gaseous Rh(PH2)Cl2 by ωB97M-V//ωB97X-D3(BJ) (remark: the singlet is spin-contaminated, so the true gap may be twice this) → singlet energy relative to the triplet 15.2 kJ mol⁻¹